cyclo[C(CH2CH3)(SiH3)CHCHCHCH] adsorbed on Ni/Si-terminated NiSi(010) (axes b < a < c) by r2SCAN+rVV10//rev-vdW-DF2 (remark: the same calculation in rev-vdW-DF2 missed its lab check on binding energies) → adsorption Gibbs free energy ΔG$_{ads}$(T, p) at T = 200 °C and p = 10 Pa, harmonic approximation -1.66 eV, adsorption Gibbs free energy ΔG$_{ads}$(T, p) at T = 300 °C and p = 10 Pa, harmonic approximation -1.33 eV, adsorption Gibbs free energy ΔG$_{ads}$(T, p) at T = 400 °C and p = 10 Pa, harmonic approximation -1.00 eV
CH$_3$CHCHC(CH$_3$)O/Mo(110) adsorption system by r2SCAN+rVV10//rev-vdW-DF2 (remark: the same calculation in rev-vdW-DF2 missed its lab check on binding energies) → adsorption Gibbs free energy ΔG$_{ads}$(T, p) at T = 200 °C and p = 10 Pa, harmonic approximation -1.99 eV, adsorption Gibbs free energy ΔG$_{ads}$(T, p) at T = 300 °C and p = 10 Pa, harmonic approximation -1.67 eV, adsorption Gibbs free energy ΔG$_{ads}$(T, p) at T = 400 °C and p = 10 Pa, harmonic approximation -1.36 eV
dmbd adsorbed on Ru(10-11), dmbd: 2,3-dimethylbutadiene by rev-vdW-DF2 (remark: this method missed its lab check on binding energies) → adsorption Gibbs free energy ΔG$_{ads}$(T, p) at T = 200 °C and p = 10 Pa, harmonic approximation -1.38 eV, adsorption Gibbs free energy ΔG$_{ads}$(T, p) at T = 300 °C and p = 10 Pa, harmonic approximation -1.09 eV, adsorption Gibbs free energy ΔG$_{ads}$(T, p) at T = 400 °C and p = 10 Pa, harmonic approximation -0.80 eV
atomic Zn adsorbed on Ir(111) by r2SCAN+rVV10//rev-vdW-DF2 (remark: the same calculation in rev-vdW-DF2 missed its lab check on binding energies) → adsorption Gibbs free energy ΔG$_{ads}$(T, p) at T = 200 °C and p = 10 Pa, harmonic approximation -1.28 eV, adsorption Gibbs free energy ΔG$_{ads}$(T, p) at T = 300 °C and p = 10 Pa, harmonic approximation -1.07 eV, adsorption Gibbs free energy ΔG$_{ads}$(T, p) at T = 400 °C and p = 10 Pa, harmonic approximation -0.87 eV